DFT results

According to HSE06 with spin-orbit coupling where it matters, over all directions, orthorhombic Sr2ScGaO5 has a mean electron effective mass of 0.47 electron masses.
According to HSE06 hybrid DFT, orthorhombic CsCuO2 [Cmcm] has a calculated band gap of 3.02 eV.
According to r2SCAN meta-GGA, the (0 1 0) surface of orthorhombic HfNbB3 [Cmcm] has a work function of 3.97 eV.
According to r2SCAN meta-GGA, the (2 1 3) surface of tetragonal LiCu3 [I4/mmm] has a work function of 3.68 eV.
According to HSE06+D3, a neutral sulfur vacancy in monoclinic BiS2 [C2/m] has a change of the net moment by a vacancy of 0.00 μB.
At the r2SCAN meta-GGA level, the (11-20) surface of Ti2SnC MAX phase [P6_3/mmc] (slab: large) shows an adsorption energy of F by r2SCAN of -3.24 eV.
At the r2SCAN meta-GGA level, the (2 1 0) surface of cubic Hf2Ir [Fd-3m] shows a surface energy of 2.18 J/m².
According to r2SCAN meta-GGA, the (0 0 1) surface of tetragonal SrNb4O6 [P4/mmm] has an adsorption energy of F by r2SCAN of -2.624 eV.
At the r2SCAN meta-GGA level, the (310) surface of Fe8Co2Ga [C2/m] shows a surface energy of 2.52 J/m².
According to r2SCAN meta-GGA, orthorhombic SrMg4Ga2 [Cmmm] has a net magnetic moment of 0.00 μB per atom.
According to r2SCAN+rVV10, α-BaZr(PO4)2 has a formation energy of -3.12 eV per atom.
At the r2SCAN meta-GGA level, a neutral nitrogen vacancy in hexagonal Ti4SiN2 [P6_3/mmc] (N-rich limit) shows a formation energy of 4.56 eV.
According to r2SCAN meta-GGA, FeTi16Sn3O40 [P1] has a bulk modulus of 191 GPa.
At the r2SCAN meta-GGA level, Hf2Ge [I4/mcm] (remark: −2.72 eV on another face) shows an adsorption energy of F by r2SCAN of -3.206 eV.
According to the study of doping limits (r2SCAN, against HSE06's band edges), tetragonal ZnIn2GeN4 [I-42m] has a n-type doping limit below the conduction-band bottom of -1.32 eV and a p-type doping limit above the valence-band top of 1.41 eV.
At the HSE06 hybrid DFT level, chalcopyrite BeGeAs2 shows a calculated least direct gap of 1.71 eV and a calculated band gap with spin-orbit coupling of 1.18 eV.